With ωB97M-V//r2SCAN+rVV10, we obtain for the reaction AlBr2* + F* + HBr(g) → AlBr3* + HF(g) at a top Al atom (originally bonded to 2 O and 2 F) on amorphous Al2O3 with 7.2 F per nm² (1.11 nm² cell) (remark: not checked against measurements; a state may be metastable; one patch of a glass that a learned potential made; the surface is metastable, as it has a lower form) a reaction energy of the ligand's uptake of 1.50 eV.
Calculations on the reaction Al(PMe3)* + PMe3(g) → Al(PMe3)2* at a top Al atom (originally bonded to 4 F and 2 O) on amorphous AlOF (in a rebuilt form of the surface, 1.39 nm² cell) with rev-vdW-DF2//r2SCAN+rVV10 (remark: not checked against measurements; a state may be metastable; one site of one small amorphous model) yield a reaction energy of the ligand's uptake of 0.09 eV.
Calculations on the reaction Hf* + F* + SiCl4(g) → HfCl* + SiFCl3(g) at a top Hf atom (originally bonded to 5 F and 1 O) on amorphous-phase HfO2, θ(F) = 6.7 nm⁻² (1.19 nm² cell) with r2SCAN+rVV10 (remark: not checked against measurements; one patch of a glass that a learned potential made; the surface is metastable, as it has a lower form) yield a reaction energy of the ligand's uptake of -0.33 eV.
With ωB97M-V//r2SCAN+rVV10, we obtain for the reaction Al(acac)2* + F* + Sn(acac)2(g) → Al(acac)3* + SnF(acac)(g) at a top Al atom (originally bonded to 5 F) on α-AlF3(11-20) surface (1.39 nm² cell) (remark: not checked against measurements; a state may be metastable) a reaction energy of the ligand's uptake of 0.04 eV.
Calculations on the reaction In* + F* + HI(g) → InI* + HF(g) at a top In atom (originally bonded to 6 F) on (01-12) surface of InF3 (1.17 nm² cell) with r2SCAN+rVV10 (remark: not checked against measurements) yield a reaction energy of the ligand's uptake of -0.60 eV.
Calculations on the reaction ZrCl* + F* + HCl(g) → ZrCl2* + HF(g) at the added Zr atom (originally bonded to 6 F) on (100) surface of β-ZrF4 with one ZrF4 unit added (1.54 nm² cell) with ωB97M-V//r2SCAN+rVV10 (remark: not checked against measurements) yield a reaction energy of the ligand's uptake of 0.30 eV.
Calculations on the reaction Hf* + CO(g) → Hf(CO)* at a top Hf atom (originally bonded to 6 F) on (100) surface of HfF4 (1.52 nm² cell) with HSE06-D3(BJ)//r2SCAN+rVV10 (remark: not checked against measurements) yield a reaction energy of the ligand's uptake of -0.46 eV.
With ωB97M-V//r2SCAN+rVV10, we obtain for the reaction Ni* + pyridine(g) → Ni(py)* (py = pyridine) at a top Ni atom (originally bonded to 5 Cl) on NiCl2(10-14) (1.44 nm² cell) (remark: not checked against measurements) a reaction energy of the ligand's uptake of -1.42 eV.